| Crystal | Space group | Functional | Result |
|---|---|---|---|
| Ta2MoRh | Fm-3m | DFT-r2SCAN | Re(ε) at 633 nm 17; imaginary relative permittivity (2nk) at 633 nm 28 |
| La$_{2}$CaTe$_{3}$ | P$\bar{3}$m1, No. 164 | DFT-HSE06 | calculated electronic band gap 0.0 eV |